At the PET-OMat-S+D3(BJ) (machine-learned potential) level, ZnGa2SeS3 (space group Cm) shows a bulk modulus of 50 GPa.

At the PBEsol level, Rb3LaBr6 (space group R-3) shows a bulk modulus of 11 GPa.